Calculated properties

## orthorhombic AgSH (space group Aem2, no. 39)
HSE results
calculated direct band gap: 3.24 eV

## triclinic As$_8$S$_{14}$ (space group P$\bar{1}$, no. 2)
r2SCAN+D4 results
calculated direct band gap: 1.72 eV